{"compound": "TiCo", "system": "(001) film, about 8 Å thick", "method": "r2SCAN", "average DOS within approximately ±0.2 eV of the Fermi level [states/eV per atom]": 0.799}